According to LC-ωPBE-D3(BJ)/SMD//B3LYP-D4, hydrolytic Si–N scission by the acid H<sub>3</sub>O⁺(aq) in a Si(NH<sub>2</sub>)<sub>3</sub>-NH<sub>2</sub> cluster representing silicon nitride (3 further explicit waters, etchant at 1 mol/L, associative path) (remark: this method missed its lab check) has a Gibbs energy of the reactant complex relative to the separated reactants (25 °C) of -30.6 kJ/mol, a Gibbs energy of the first transition state relative to the separated reactants (Si-O forms, 25 °C) of -3.6 kJ/mol, a Gibbs energy of the first intermediate relative to the separated reactants (adduct, 25 °C) of -21.5 kJ/mol, a Gibbs energy of the second transition state relative to the separated reactants (3 H transfers, 25 °C) of -11.6 kJ/mol, a Gibbs energy of the second intermediate relative to the separated reactants (adduct, 25 °C) of -94.7 kJ/mol and a Gibbs energy of the third transition state relative to the separated reactants (Si-N breaks, 25 °C) of -49.9 kJ/mol.

According to LC-ωPBE-D3(BJ)/SMD//B3LYP-D4, Si–Cl bond cleavage in SiH<sub>3</sub>-Cl by OH⁻ in aqueous solution (3 further explicit waters, etchant at 1 mol/L, direct path with no adduct) (remark: this method missed its lab check) has a Gibbs energy of the reactant complex relative to the separated reactants (25 °C) of 33.5 kJ/mol and a Gibbs energy of the product complex relative to the separated reactants (25 °C) of -81.3 kJ/mol.

At the ωB97M-V/SMD//B3LYP-D4 level, the aqueous cleavage of the Zr-O bond of Zr(OH)3-OSi(OH)3 (a cluster model of a silicate of Zr) by acid hydrolysis with H3O⁺ (3 further explicit waters, etchant at 1 mol/L, hydrolysis) (remark: this method missed its lab check; includes the metal's uptake of water; the metal may hold too few waters; forms with a further bridge, which can be much lower, were left out) shows a Gibbs energy of the reactant complex relative to the separated reactants (25 °C) of -60.3 kJ/mol, a Gibbs energy of the transition state relative to the separated reactants (Zr-O breaks, 25 °C) of 3.4 kJ/mol and a Gibbs energy of the product complex relative to the separated reactants (25 °C) of -36.0 kJ/mol.

According to ωB97M-V/C-PCM//B3LYP-D4, the aqueous cleavage of the Si-O bond of Si(OH)3-OH by F⁻ with NH4⁺ (3 further explicit waters, etchant at 1 mol/L, its parts already together, associative path) (remark: this method missed its lab check) has a Gibbs energy of the reactant complex relative to the separated reactants (25 °C) of 6.3 kJ/mol, a Gibbs energy of the first transition state relative to the separated reactants (Si-F forms, 25 °C) of 41.2 kJ/mol, a Gibbs energy of the intermediate relative to the separated reactants (adduct, 25 °C) of 19.1 kJ/mol, a Gibbs energy of the second transition state relative to the separated reactants (Si-O breaks and H transfer, 25 °C) of 45.7 kJ/mol and a Gibbs energy of the product complex relative to the separated reactants (25 °C) of 22.4 kJ/mol.

According to PBE0-D3(BJ)/SMD//B3LYP-D4, the aqueous oxidation of the Ge-Si bond of GeH2(SiH3)-SiH3 (a cluster model of SiGe) by Cl2 (3 further explicit waters, etchant at 1 mol/L, one-step oxidation) (remark: this method missed its lab check) has a Gibbs energy of the reactant complex relative to the separated reactants (25 °C) of 26.6 kJ/mol, a Gibbs energy of the transition state relative to the separated reactants (Ge-Cl forms, Si-Cl forms, Ge-Si breaks and Cl-Cl breaks, 25 °C) of 80.1 kJ/mol and a Gibbs energy of the product complex relative to the separated reactants (25 °C) of -312.1 kJ/mol.

At the ωB97M-V/SMD//B3LYP-D4 level, the aqueous Si(OSiH<sub>3</sub>)<sub>2</sub>F-OSiH<sub>3</sub> + HF reaction (Si–O cleavage, SiO<sub>2</sub> cluster model) (3 further explicit waters, etchant at 1 mol/L, associative path) (remark: this method missed its lab check) shows a Gibbs energy of the reactant complex relative to the separated reactants (25 °C) of 30.0 kJ/mol, a Gibbs energy of the first transition state relative to the separated reactants (Si-F forms and H transfer, 25 °C) of 35.6 kJ/mol, a Gibbs energy of the intermediate relative to the separated reactants (adduct, 25 °C) of 30.6 kJ/mol, a Gibbs energy of the second transition state relative to the separated reactants (Si-O breaks and H transfer, 25 °C) of 42.1 kJ/mol and a Gibbs energy of the product complex relative to the separated reactants (25 °C) of 27.4 kJ/mol.

According to ωB97M-V/C-PCM//B3LYP-D4, H<sub>3</sub>PO<sub>4</sub>-induced Si–O bond scission in Si(OSiH<sub>3</sub>)<sub>2</sub>(CH<sub>3</sub>)–OSiH<sub>3</sub> (low-k OSG cluster model) in water (3 further explicit waters, etchant at 1 mol/L, associative path) (remark: this method missed its lab check) has a Gibbs energy of the reactant complex relative to the separated reactants (25 °C) of 29.9 kJ/mol, a Gibbs energy of the intermediate relative to the separated reactants (adduct, 25 °C) of 95.3 kJ/mol, a Gibbs energy of the second transition state relative to the separated reactants (Si-O breaks and H transfer, 25 °C) of 93.5 kJ/mol and a Gibbs energy of the product complex relative to the separated reactants (25 °C) of 21.6 kJ/mol.

At the r2SCAN-D4/SMD//B3LYP-D4 level, H<sub>3</sub>PO<sub>4</sub>-assisted hydrolysis of the Si–N bond in the silicon oxynitride cluster model Si(OSiH<sub>3</sub>)<sub>2</sub>(OH)-NHSiH<sub>3</sub> in aqueous solution (3 further explicit waters, etchant at 1 mol/L, associative path) (remark: this method missed its lab check) shows a Gibbs energy of the reactant complex relative to the separated reactants (25 °C) of 32.3 kJ/mol, a Gibbs energy of the first transition state relative to the separated reactants (Si-O forms, 25 °C) of 58.3 kJ/mol, a Gibbs energy of the first intermediate relative to the separated reactants (adduct, 25 °C) of 31.1 kJ/mol, a Gibbs energy of the second intermediate relative to the separated reactants (adduct, 25 °C) of 24.9 kJ/mol and a Gibbs energy of the product complex relative to the separated reactants (25 °C) of -32.2 kJ/mol.

According to LC-ωPBE-D3(BJ)/SMD//B3LYP-D4, the aqueous cleavage of the Si-C bond of SiF3-CH3 (a cluster model of a low-k organosilicate) by HF2⁻ (2 further explicit waters, etchant at 1 mol/L, associative path) (remark: this method missed its lab check) has a Gibbs energy of the reactant complex relative to the separated reactants (25 °C) of 30.4 kJ/mol, a Gibbs energy of the first transition state relative to the separated reactants (Si-F forms and H transfer, 25 °C) of 36.3 kJ/mol, a Gibbs energy of the first intermediate relative to the separated reactants (adduct, 25 °C) of 11.0 kJ/mol, a Gibbs energy of the second intermediate relative to the separated reactants (adduct, 25 °C) of 47.4 kJ/mol, a Gibbs energy of the third transition state relative to the separated reactants (Si-C breaks and H transfer, 25 °C) of 125.6 kJ/mol and a Gibbs energy of the product complex relative to the separated reactants (25 °C) of -111.2 kJ/mol.

At the ωB97M-V/SMD//B3LYP-D4 level, hydrolysis of the Si–N bond in the SiBN cluster model Si(OH)<sub>3</sub>-NHBH<sub>2</sub> by H2O in aqueous solution (3 further explicit waters, in pure water, associative path) (remark: this method missed its lab check) shows a Gibbs energy of the reactant complex relative to the separated reactants (25 °C) of 13.1 kJ/mol, a Gibbs energy of the intermediate relative to the separated reactants (adduct, 25 °C) of 96.2 kJ/mol, a Gibbs energy of the second transition state relative to the separated reactants (Si-N breaks and H transfer, 25 °C) of 111.9 kJ/mol and a Gibbs energy of the product complex relative to the separated reactants (25 °C) of -29.8 kJ/mol.

According to LC-ωPBE-D3(BJ)/SMD//B3LYP-D4, the aqueous cleavage of the Zn-O bond of Zn(OH)(H2O)2-OIn(OH)2(H2O) (a cluster model of an oxide of In, Ga, Zn or Sn, such as IGZO or ITO) by acid hydrolysis with H3O⁺ (3 further explicit waters, etchant at 1 mol/L, hydrolysis) (remark: this method missed its lab check; includes the metal's uptake of water; the metal may hold too few waters; forms with a further bridge, which can be much lower, were left out) has a Gibbs energy of the reactant complex relative to the separated reactants (25 °C) of -46.4 kJ/mol, a Gibbs energy of the transition state relative to the separated reactants (Zn-O breaks, 25 °C) of -16.8 kJ/mol and a Gibbs energy of the product complex relative to the separated reactants (25 °C) of -33.2 kJ/mol.

According to PBE0-D3(BJ)/SMD//B3LYP-D4, the aqueous cleavage of the Mo-O bond of MoO2(OH)-OMoO2OH (a cluster model of MoO3) by H2SO4 (3 further explicit waters, etchant at 1 mol/L, its parts already together, a path on which the metal first binds the new group) (remark: this method missed its lab check; includes the metal's uptake of water; the metal may hold too few waters; forms with a further bridge, which can be much lower, were left out) has a Gibbs energy of the reactant complex relative to the separated reactants (25 °C) of 0.4 kJ/mol, a Gibbs energy of the first transition state relative to the separated reactants (Mo-O forms, 25 °C) of 28.6 kJ/mol, a Gibbs energy of the intermediate relative to the separated reactants (with the bond whole and a new group other than water on the metal, 25 °C) of -2.8 kJ/mol and a Gibbs energy of the product complex relative to the separated reactants (25 °C) of 28.3 kJ/mol.

At the ωB97M-V/SMD//B3LYP-D4 level, the aqueous cleavage of the Ti-N bond of Ti(NH2)3-NHTi(NH2)3 (a cluster model of a nitrogen-rich nitride of Ti) by HF (3 further explicit waters, etchant at 1 mol/L, a path on which the metal first binds the new group) (remark: this method missed its lab check; includes the metal's uptake of water; the metal may hold too few waters; forms with a further bridge, which can be much lower, were left out) shows a Gibbs energy of the reactant complex relative to the separated reactants (25 °C) of -378.0 kJ/mol, a Gibbs energy of the first transition state relative to the separated reactants (Ti-F forms, 25 °C) of -376.5 kJ/mol, a Gibbs energy of the intermediate relative to the separated reactants (with the bond whole and a new group other than water on the metal, 25 °C) of -417.6 kJ/mol, a Gibbs energy of the second transition state relative to the separated reactants (Ti-N breaks, 25 °C) of -391.6 kJ/mol and a Gibbs energy of the product complex relative to the separated reactants (25 °C) of -404.6 kJ/mol.

At the r2SCAN-D4/SMD//B3LYP-D4 level, the reaction of the F⁻ anion with the silicon nitride model compound Si(NH<sub>2</sub>)<sub>3</sub>-NHSi(NH<sub>2</sub>)<sub>3</sub> to break the Si–N bond under aqueous conditions (3 further explicit waters, etchant at 1 mol/L, associative path) (remark: this method missed its lab check) shows a Gibbs energy of the reactant complex relative to the separated reactants (25 °C) of 19.0 kJ/mol, a Gibbs energy of the first transition state relative to the separated reactants (Si-F forms, 25 °C) of 61.6 kJ/mol, a Gibbs energy of the first intermediate relative to the separated reactants (adduct, 25 °C) of 38.9 kJ/mol, a Gibbs energy of the second transition state relative to the separated reactants (H transfer, 25 °C) of 59.2 kJ/mol, a Gibbs energy of the second intermediate relative to the separated reactants (adduct, 25 °C) of 53.2 kJ/mol and a Gibbs energy of the third transition state relative to the separated reactants (Si-N breaks, 25 °C) of 62.5 kJ/mol.

According to PBE0-D3(BJ)/SMD//B3LYP-D4, the aqueous cleavage of the Sn-O bond of Sn(OH)3-OSn(OH)2CH3 (a cluster model of a tin-oxo resist) by acid hydrolysis with H3O⁺ (3 further explicit waters, etchant at 1 mol/L, hydrolysis) (remark: this method missed its lab check; includes the metal's uptake of water; the metal may hold too few waters; forms with a further bridge, which can be much lower, were left out) has a Gibbs energy of the reactant complex relative to the separated reactants (25 °C) of -45.3 kJ/mol, a Gibbs energy of the transition state relative to the separated reactants (Sn-O breaks, 25 °C) of 4.4 kJ/mol and a Gibbs energy of the product complex relative to the separated reactants (25 °C) of -31.3 kJ/mol.

At the DLPNO-CCSD(T)/CBS//B3LYP-D4 plus ωB97M-V/SMD solvation level, the wet-etch step in which aqueous HF<sub>2</sub>⁻ breaks the Si-O bond of the SiO<sub>2</sub> cluster model Si(OSiH<sub>3</sub>)<sub>2</sub>(OH)-OH (3 further explicit waters, etchant at 1 mol/L, associative path) (remark: this method missed its lab check) shows a Gibbs energy of the reactant complex relative to the separated reactants (25 °C) of 16.6 kJ/mol, a Gibbs energy of the first transition state relative to the separated reactants (Si-F forms, 25 °C) of 56.7 kJ/mol, a Gibbs energy of the first intermediate relative to the separated reactants (adduct, 25 °C) of 32.6 kJ/mol, a Gibbs energy of the second transition state relative to the separated reactants (2 H transfers, 25 °C) of 52.5 kJ/mol, a Gibbs energy of the second intermediate relative to the separated reactants (adduct, 25 °C) of 36.2 kJ/mol and a Gibbs energy of the product complex relative to the separated reactants (25 °C) of 13.0 kJ/mol.

At the r2SCAN-D4/SMD//B3LYP-D4 level, the wet-etch step in which aqueous OH⁻ breaks the Hf-O bond of the HfO<sub>2</sub> cluster model Hf(OH)<sub>2</sub>F-OHf(OH)<sub>3</sub> (3 further explicit waters, etchant at 1 mol/L, hydrolysis) (remark: this method missed its lab check; includes the metal's uptake of water; the metal may hold too few waters; forms with a further bridge, which can be much lower, were left out) shows a Gibbs energy of the reactant complex relative to the separated reactants (25 °C) of -150.5 kJ/mol, a Gibbs energy of the transition state relative to the separated reactants (Hf-O breaks, 25 °C) of -98.8 kJ/mol and a Gibbs energy of the product complex relative to the separated reactants (25 °C) of -103.9 kJ/mol.

According to PBE0-D3(BJ)/SMD//B3LYP-D4, H<sub>3</sub>O⁺-mediated Si–O bond hydrolysis in Si(OSiH<sub>3</sub>)<sub>2</sub>(CH<sub>3</sub>)–OSiH<sub>3</sub> (low-k SiCOH cluster model) in aqueous solution (3 further explicit waters, etchant at 1 mol/L, associative path) (remark: this method missed its lab check; probably too high, as the hydronium must stay beside the bond) has a Gibbs energy of the reactant complex relative to the separated reactants (25 °C) of 40.6 kJ/mol, a Gibbs energy of the first transition state relative to the separated reactants (Si-O forms and H transfer, 25 °C) of 96.9 kJ/mol, a Gibbs energy of the intermediate relative to the separated reactants (adduct, 25 °C) of 86.0 kJ/mol, a Gibbs energy of the second transition state relative to the separated reactants (Si-O breaks, 25 °C) of 92.8 kJ/mol and a Gibbs energy of the product complex relative to the separated reactants (25 °C) of 56.1 kJ/mol.

According to LC-ωPBE-D3(BJ)/SMD//B3LYP-D4, the aqueous cleavage of the Si-Si bond of Si(SiH3)(NH2)(OH)-SiH3 (a cluster model of silicon with nitrogen) by water (3 further explicit waters, in pure water, associative path) (remark: this method missed its lab check) has a Gibbs energy of the reactant complex relative to the separated reactants (25 °C) of 16.0 kJ/mol, a Gibbs energy of the first transition state relative to the separated reactants (Si-O forms and 2 H transfers, 25 °C) of 66.7 kJ/mol, a Gibbs energy of the intermediate relative to the separated reactants (adduct, 25 °C) of 1.5 kJ/mol, a Gibbs energy of the second transition state relative to the separated reactants (Si-Si breaks and H transfer, 25 °C) of 63.2 kJ/mol and a Gibbs energy of the product complex relative to the separated reactants (25 °C) of -97.9 kJ/mol.

At the DLPNO-CCSD(T)/CBS//B3LYP-D4 plus ωB97M-V/SMD solvation level, the reaction of the F⁻ anion with the silicon nitride model compound Si(NH<sub>2</sub>)<sub>2</sub>(OH)-NH<sub>2</sub> to break the Si–N bond under aqueous conditions (3 further explicit waters, etchant at 1 mol/L, associative path) (remark: this method missed its lab check) shows a Gibbs energy of the reactant complex relative to the separated reactants (25 °C) of 18.0 kJ/mol, a Gibbs energy of the first transition state relative to the separated reactants (Si-F forms, 25 °C) of 65.6 kJ/mol, a Gibbs energy of the first intermediate relative to the separated reactants (adduct, 25 °C) of 42.8 kJ/mol, a Gibbs energy of the second transition state relative to the separated reactants (H transfer, 25 °C) of 49.9 kJ/mol, a Gibbs energy of the second intermediate relative to the separated reactants (adduct, 25 °C) of 37.6 kJ/mol and a Gibbs energy of the third transition state relative to the separated reactants (Si-N breaks and H transfer, 25 °C) of 42.1 kJ/mol.

At the ωB97M-V/SMD//B3LYP-D4 level, Si-Si oxidation in the Si(SiH<sub>3</sub>)<sub>2</sub>F-SiH<sub>3</sub> silicon cluster model by H<sub>2</sub>O<sub>2</sub>(aq) (3 further explicit waters, etchant at 1 mol/L, multistep oxidation) (remark: this method missed its lab check) shows a Gibbs energy of the reactant complex relative to the separated reactants (25 °C) of 25.5 kJ/mol, a Gibbs energy of the intermediate relative to the separated reactants (adduct, 25 °C) of 47.6 kJ/mol, a Gibbs energy of the second transition state relative to the separated reactants (Si-O forms, Si-Si breaks, O-O breaks and H transfer, 25 °C) of 73.3 kJ/mol and a Gibbs energy of the product complex relative to the separated reactants (25 °C) of -498.3 kJ/mol.

At the ωB97M-V/C-PCM//B3LYP-D4 level, the wet-etch step in which aqueous HF<sub>2</sub>⁻ breaks the Sc-N bond of the ScN cluster model Sc(OH)<sub>2</sub>(H<sub>2</sub>O)-NHSc(OH)<sub>2</sub>(H<sub>2</sub>O) (3 further explicit waters, etchant at 1 mol/L, a path on which the metal first binds the new group) (remark: this method missed its lab check; includes the metal's uptake of water; the metal may hold too few waters; forms with a further bridge, which can be much lower, were left out) shows a Gibbs energy of the reactant complex relative to the separated reactants (25 °C) of -96.4 kJ/mol, a Gibbs energy of the first transition state relative to the separated reactants (Sc-F forms, 25 °C) of -77.8 kJ/mol, a Gibbs energy of the first intermediate relative to the separated reactants (with the bond whole and a new group other than water on the metal, 25 °C) of -135.6 kJ/mol, a Gibbs energy of the second transition state relative to the separated reactants (Sc-F forms, 25 °C) of -82.4 kJ/mol, a Gibbs energy of the second intermediate relative to the separated reactants (with the bond whole and a new group other than water on the metal, 25 °C) of -156.4 kJ/mol and a Gibbs energy of the third transition state relative to the separated reactants (Sc-N breaks and H transfer, 25 °C) of -100.3 kJ/mol.

At the r2SCAN-D4/SMD//B3LYP-D4 level, the aqueous Si–Ge oxidation reaction between H<sub>2</sub>O<sub>2</sub> and the SiH<sub>3</sub>–GeH<sub>3</sub> molecular cluster model of SiGe (3 further explicit waters, etchant at 1 mol/L, multistep oxidation) (remark: this method missed its lab check) shows a Gibbs energy of the reactant complex relative to the separated reactants (25 °C) of 29.7 kJ/mol, a Gibbs energy of the intermediate relative to the separated reactants (adduct, 25 °C) of 84.0 kJ/mol, a Gibbs energy of the second transition state relative to the separated reactants (Ge-O forms, Si-Ge breaks, O-O breaks and H transfer, 25 °C) of 88.2 kJ/mol and a Gibbs energy of the product complex relative to the separated reactants (25 °C) of -396.6 kJ/mol.

At the DLPNO-CCSD(T)/CBS//B3LYP-D4 plus ωB97M-V/SMD solvation level, the Si–N bond-breaking reaction between HF<sub>2</sub>⁻ and a cluster mimicking silicon nitride (Si(NH<sub>2</sub>)F<sub>2</sub>-NHSiH<sub>3</sub>) under aqueous conditions (3 further explicit waters, etchant at 1 mol/L, associative path) (remark: this method missed its lab check) shows a Gibbs energy of the reactant complex relative to the separated reactants (25 °C) of 28.2 kJ/mol, a Gibbs energy of the first transition state relative to the separated reactants (Si-F forms and H transfer, 25 °C) of 36.3 kJ/mol, a Gibbs energy of the first intermediate relative to the separated reactants (adduct, 25 °C) of -3.1 kJ/mol, a Gibbs energy of the second transition state relative to the separated reactants (2 H transfers, 25 °C) of 34.2 kJ/mol, a Gibbs energy of the second intermediate relative to the separated reactants (adduct, 25 °C) of -8.3 kJ/mol and a Gibbs energy of the product complex relative to the separated reactants (25 °C) of -94.8 kJ/mol.